Calculated properties

Crystal	Symmetry	System	Functional	Result	measured
Mn7O8	I-4	-	r2SCAN+U	computed bandgap 0.52 eV	-
Mn6FeAlSi2	Cmcm	-	DFT-r2SCAN	maximum on-site magnetic moment 3.27 μB; spontaneous magnetization 0.00 T; modulus of the electron spin polarization P(EF) 0.0 %; lowest energy among non-FM spin configurations, referenced to FM -36 meV per magnetic atom	-
MgTi3C2	P6_3/mmc	-	DFT-r2SCAN	bulk modulus 127 GPa	-
Na2PdH6	P-3m1	-	DFT-r2SCAN	ρ 2.51 g/cm³; signed distance to the hull of all other phases (positive above) 56 meV atom⁻¹; atomization energy per atom 2.44 eV atom⁻¹	-
K2Cr5O12	F-43m	-	DFT-r2SCAN	volume 17.0 Å³ per atom	-
MnNi2	Pnma	double counting: fixed, kelvin: 600	PBEsol+DMFT at 600 K with a fixed double counting, paramagnetic	charge gap of the paramagnetic DMFT solution 0.0 eV; largest dynamically screened local magnetic moment along a single axis in the paramagnetic phase (DMFT) 3.5 μB; maximum instantaneous local moment along a single axis (DMFT) 3.67 μB	-
Mn2P	F-43m	-	DFT-r2SCAN	magnetic moment per atom 0.33 μB per atom	-
NaAg5I6	P3m1	-	HSE06+D3	computed minimum direct band gap 2.73 eV; ρ 5.76 g/cm³	-
C2N3Br3	P21	-	r2SCAN+D4	ρ 3.04 g/cm³; signed distance to the hull of all other phases (positive above) 350 meV atom⁻¹	-
RbBF4	F-43m	-	DFT-r2SCAN	formation enthalpy -3.21 eV atom⁻¹	RbBF4 (Pnma): formation enthalpy -1880 kJ/mol
Ti3Mn8Al5	I4/mmm	-	DFT-r2SCAN	ρ 5.24 g/cm³; atomization energy per atom 3.94 eV atom⁻¹; DOS at EF 0.502 per eV per atom	-
Lu3BiO4Cl4	P4mm	-	r2SCAN+rVV10	magnetic moment per atom 0.00 μB per atom	-
LuAlO3	Ia-3	-	DFT-HSE06	computed minimum direct band gap 6.38 eV; ρ 7.36 g/cm³; signed distance to the hull of all other phases (positive above) 43 meV atom⁻¹	LuAlO3 (perovskite, Pnma): density 8.34 g/cm³ (single crystal)
AuGaSe2	Ibam	-	r2SCAN+rVV10	formation enthalpy -0.46 eV atom⁻¹	-
CaBe2As2	P-3m1	-	diffusion Monte Carlo on cohesion (with LDA's fixed nodes, against r2SCAN)	cohesive energy correction ΔE_coh from diffusion quantum Monte Carlo -0.25 eV atom⁻¹	-
PH5Cl4	Cm	-	r2SCAN+D4	magnetic moment per atom 0.00 μB per atom	-